{"formula": "amorphous In-Ga oxide (In:Ga = 1:5)", "case": "Ga atom (bonded to 4 O; 3.77 Å from the defect) at interstitial H (charge +1; as a hydroxyl; nearest metals Ga at 2.3 Å, Ga at 2.5 Å, In at 2.5 Å, Ga at 2.6 Å and Ga at 3.0 Å)", "xc": "HSE06 on r2SCAN geometries", "remark": "such values missed their lab check; a learned potential made the glass", "quadrupole coupling C_Q of ⁷¹Ga [MHz]": -18.9}
{"formula": "a-Ga-Zn-O (cation ratio Ga:Zn = 2:1)", "case": "Ga atom (bonded to 4 O; 3.66 Å from the defect) at an O vacancy (charge 0; the missing O was bonded to 3 Ga; nearest metals Ga at 1.4 Å, Ga at 2.2 Å, Ga at 2.8 Å, Zn at 3.3 Å and Ga at 3.3 Å)", "xc": "LAK on r2SCAN geometries", "remark": "such values missed their lab check; a learned potential made the glass", "quadrupole coupling C_Q of ⁷¹Ga [MHz]": -10.2}
{"formula": "a-Ga-Zn-O (cation ratio Ga:Zn = 5:1)", "case": "Ga atom (bonded to 4 O; 2.75 Å from the defect) (the higher in coupling of 2 such) at interstitial H (charge -1; as a hydroxyl; nearest metals Zn at 2.2 Å, Ga at 2.6 Å, Ga at 2.7 Å, Ga at 2.8 Å and Ga at 2.9 Å)", "xc": "LAK on r2SCAN geometries", "remark": "such values missed their lab check; a learned potential made the glass; metals trap two of the electrons; includes a lasting rearrangement of the glass", "quadrupole coupling C_Q of ⁷¹Ga [MHz]": 18.4}
{"formula": "amorphous-phase Ga₂O₃", "case": "Ga atom (bonded to 5 O; 3.25 Å from the defect) at an O vacancy (charge 0; the missing O was bonded to 3 Ga; nearest metals Ga at 1.7 Å, Ga at 1.7 Å, Ga at 2.1 Å, Ga at 3.1 Å and Ga at 3.2 Å)", "xc": "LAK on r2SCAN geometries", "remark": "such values missed their lab check; a learned potential made the glass", "quadrupole coupling C_Q of ⁷¹Ga [MHz]": 17.9}
{"formula": "amorphous In-Ga-Zn oxide (In:Ga:Zn = 1:4:1)", "case": "Ga atom (bonded to 4 O; 2.84 Å from the defect) at interstitial H (charge -1; as H on metal; nearest metals Ga at 1.6 Å, Zn at 1.8 Å, Ga at 2.8 Å, Ga at 2.9 Å and Ga at 3.0 Å)", "xc": "LAK on r2SCAN geometries", "remark": "such values missed their lab check; a learned potential made the glass; usually not the lowest form at this charge", "quadrupole coupling C_Q of ⁷¹Ga [MHz]": -22.9}
{"formula": "a-In-Ga-O (cation ratio In:Ga = 1:1)", "case": "Ga atom (bonded to 5 O at 1.86 to 2.08 Å) (the lower in coupling of 2 such), defect-free, melt-quenched sample 6", "xc": "HSE06 on r2SCAN geometries", "remark": "such values missed their lab check; a learned potential made the glass", "quadrupole coupling C_Q of ⁷¹Ga [MHz]": -11.9}